When As16Be8Sn7V [I-4] is calculated with DFT (r2SCAN), the average volume per atom is 21.9 Å^3/atom.